With r2SCAN+D3(BJ), we obtain for Bi incorporated on the Se sublattice (site 4 of 4) in trigonal ordered In$_{0.5}$Ga$_{0.5}$Se in P3m1 (1 out of 16) (remark: doubtful: the moment doesn't fit the electron count, so bands are partly filled on this k-mesh) a calculated gap between filled and empty levels of 0.000 eV.

Calculations on orthorhombic In$_{8}$PAs$_{6}$Sb in Pmm2 with GGA-PBEsol yield a calculated gap between filled and empty levels of 0.000 eV.

Calculations on triclinic ReGe$_{5}$N$_{6}$O$_{3}$ in P1 (two solute atoms near each other) with r2SCAN+rVV10 yield a calculated gap between filled and empty levels of 0.683 eV.

With r²SCAN, we obtain for a neutral native In interstitial in monoclinic AlGa$_{4}$In$_{3}$Sb$_{8}$ in Pm (32-atom host supercell) a calculated gap between filled and empty levels of 0.000 eV.

Calculations on Si incorporated on the O sublattice in orthorhombic AgNCO in Cmcm (8.33% Si-doped) with HSE yield a calculated gap between filled and empty levels of 0.886 eV, a net spin moment of the cell of 2 μB and a largest spin moment on one atom of 0.183 μB.

Calculations on Re incorporated on the Ni sublattice in tetragonal Ta$_{2}$NiO$_{6}$ in P4$_{2}$/mnm (1 out of 4) with r²SCAN yield a calculated gap between filled and empty levels of 0.000 eV.

With r2SCAN+D4, we obtain for Bi substituting for Te (next to 4 Hg) in CdHg4Se2Te3 in F222 (1 in 9) a calculated gap between filled and empty levels of 0.000 eV.

With AK13, we obtain for pyrite-type PbO$_{2}$ in Pa-3 a calculated gap between filled and empty levels of 0.000 eV.

Calculations on Te incorporated on the Se sublattice in orthorhombic Cd$_{2}$OSe in Pnma (25% Te-doped) with MS0 yield a calculated gap between filled and empty levels of 0.000 eV.

With rMS-RPBEl, we obtain for the neutral S vacancy (next to 2 Sn and 1 Th) in monoclinic SnThRb$_{2}$S$_{4}$ in P2/m (32-atom host supercell) a calculated gap between filled and empty levels of 0.762 eV.

With DFT-LDA, we obtain for a neutral Ga interstitial in chalcopyrite CuGaSe2 in I-42d (32-atom cell) a calculated gap between filled and empty levels of 0.000 eV.

Calculations on the neutral Se vacancy (site 3 of 5) in orthorhombic SnGe$_{7}$Se$_{7}$Te in Pmm2 (32-atom host supercell) with HSE (remark: doubtful: the step to a band edge, which was taken from another method's bands, may not hold here) yield a calculated gap between filled and empty levels of 0.000 eV.

Calculations on a neutral Ga-on-Sb antisite (next to 3 Al and 1 Ga) in rhombohedral Al$_{3}$GaAs$_{2}$Sb$_{2}$ in R3m (32-atom host supercell) with SG4 yield a calculated gap between filled and empty levels of 0.000 eV.

Calculations on a neutral Te-on-Sb antisite in rhombohedral Ge$_{4}$Sb$_{2}$Te$_{7}$ (52-atom host supercell) with r2SCAN+rVV10 yield a calculated gap between filled and empty levels of 0.000 eV.

With rVV10, we obtain for P substituting for Se (site 1 of 3) in WMoSe3Te in P-3m1 (1 in 24) a calculated gap between filled and empty levels of 0.000 eV.

Calculations on rhombohedral Al$_{4}$In$_{3}$AsSb$_{6}$ in R3m with GGA-PBEsol (remark: doubtful: it relaxed to a cell whose proportions differ from the given one's by over 8%) yield a calculated gap between filled and empty levels of 0.000 eV.

Calculations on Cd incorporated on the In sublattice (site 2 of 2) in monoclinic In$_{4}$TlI$_{5}$ in C2/m (1 out of 12) with HSE yield a calculated gap between filled and empty levels of 0.777 eV, a net spin moment of the cell of 1 μB and a largest spin moment on one atom of 0.321 μB.

With HSE, we obtain for Ga substituting for Si in V2Si2O7 in C2/m (1 in 6) a calculated gap between filled and empty levels of 0.608 eV, a net spin moment of the cell of 11 μB and a largest spin moment on one atom of 1.655 μB.

With r²SCAN, we obtain for orthorhombic GaInAsSb in Pmm2 a calculated gap between filled and empty levels of 0.000 eV.

Calculations on C substituting for N (site 2 of 4) in TaNb4V2N7 in P-6m2 (3.57% C) with GGA-PBEsol yield a calculated gap between filled and empty levels of 0.000 eV.

With GFN1-xTB (tight binding), we obtain for Al substituting for Ge (site 8 of 11) in Ge11Si5 in R3m (3.03% Al) a calculated gap between filled and empty levels of 0.000 eV.

Calculations on Be incorporated on the B sublattice (site 3 of 4) in trigonal Ga$_{2}$B$_{4}$As$_{3}$Sb$_{3}$ in P3m1 (1 out of 12) with GGA-PBEsol yield a calculated gap between filled and empty levels of 0.000 eV.

With optB86b-vdW, we obtain for Ge incorporated on the Se sublattice in beta-GaSe in P6$_{3}$/mmc (1 out of 16) a calculated gap between filled and empty levels of 0.128 eV.

With r²SCAN, we obtain for Cu substituting for Ag in Ag2HgSnSe2Te2 in C2 (1 in 8) a calculated gap between filled and empty levels of 0.040 eV.